DFT results

[PBEsol on HSE06 geometries] diamond (C), Cl_C, charge +1, spin 1, about C2v symmetry, nucleus: C with 4 C at 1.52 to 1.55 Å, 2.26 Å from the atom with the most spin, mean of 2 alike: isotropic HFCC for ¹³C = 13.2 MHz, ¹³C anisotropic hyperfine parameter b (A∥ = a + 2b) = 1.14 MHz, net spin within the atom's Voronoi cell = 0.023 electrons
[r²SCAN on HSE06 geometries] 4H-SiC, V_C-V_C associate, 4H polytype, charge +1, spin 1/2, on the hexagonal site of C and the quasi-cubic site of C, about Cs symmetry, nucleus: C with 4 Si at 1.87 to 1.90 Å, 1.88 Å from the atom with the most spin, mean of 2 alike (remark: in a test radical the isotropic part was over 25% off the all-electron value): isotropic HFCC for ¹³C = 7.41 MHz, ¹³C anisotropic hyperfine parameter b (A∥ = a + 2b) = 1.91 MHz
[r²SCAN on HSE06 geometries] m-HfO2, Si_Hf-C_O associate, charge +1, spin 1/2, on the O site with 4 Hf at a mean 2.20 Å, about C1 symmetry, nucleus: C with 1 O at 1.44 Å, 1 Si at 1.85 Å and 2 Hf at 2.37 to 2.75 Å, part of the defect and with the most spin (remark: this charge is never the stable one; in a test radical the isotropic part was over 25% off the all-electron value): isotropic HFCC for ¹³C = 169 MHz, ¹³C anisotropic hyperfine parameter b (A∥ = a + 2b) = 71.2 MHz